Calculations on Cu4Zn2SiGeS8 (space group C2) with DFT-r2SCAN yield a hole effective mass m_h* harmonically averaged over directions of 0.704 mₑ.

With r2SCAN+D4, we obtain for C7F9N (space group Fdd2) an E_form of -1.16 eV/atom.

With r2SCAN+D3(BJ), we obtain for HfTi2S2Se4 (space group P3m1) (in the unit cell of HfZr2S2Se4) a C33 of 18.68 GPa and an isotropic Poisson ratio (VRH) of 0.147.

With DFT (LDA), we obtain for Ta3WTi2C6 (tantalum tungsten titanium carbide) (space group P-3m1) (ε_[11-20] = +1%, uniaxial) a density of states within about 0.4 eV of the Fermi energy of 0.337 states/eV per atom.

With DFT-r2SCAN, we obtain for La5As4Sb (space group I4/mmm) an atomic volume of 30.9 Å³ per atom.

With TM, we obtain for β-molybdenum digermanide (space group I4/mmm) (ε_[110] = +1.6%, uniaxial) a density of states within about 0.2 eV of the Fermi energy of 0.194 states/eV per atom, a Fermi-surface average of v_F of 4.127 10⁵ m/s, a strain energy E_s of 3.826 meV atom⁻¹ and a longitudinal stress in uniaxial tension (+) or compression (−) of 5.716 GPa.

Calculations on intermetallic Co3PdMn2 (space group Amm2) with PBEsol+DMFT yield a maximum dynamically screened moment of a d shell in the paramagnetic state of 1.929 μB, a largest unscreened (instantaneous) d-shell local moment of 2.760 μB and a mass enhancement m*/m of 2.430.

Calculations on Hg2GeTe4 (space group I-4) with MACE-MPA-0 (machine-learned potential) yield a G_VRH of 11.65 GPa, a modulus of elasticity (Hill average) of 29.15 GPa, a C11 of 29.84 GPa, a C12 of 15.85 GPa, a C13 of 14.16 GPa and a C33 of 28.18 GPa.

Calculations on Ba2TaSnO6 (barium tantalum tin oxide) (space group P4/mmm) with DFT-HSE06 yield a density of states within about 0.2 eV of the Fermi energy of 0.076 states/eV per atom.

With BEEF-vdW, we obtain for C7H8N4Te (space group P21) (at a pressure of 3 GPa) an average electron effective mass of 3.22 mₑ.

With DFT-r2SCAN, we obtain for BeAg2GeTe3S (space group P1) a photon energy at which the absorption coefficient reaches 10 μm⁻¹ of 1.499 eV, a R(589 nm) of 27.80 %, a n at 589 nm of 2.690, an extinction coefficient at 589 nm of 1.135, a n at 193 nm of 1.731 and an extinction coefficient at 193 nm of 2.046.

With DFT-HSE06, we obtain for GdO2 (gadolinium oxide) (space group Fm-3m) an atomic volume of 13.7 Å³ per atom.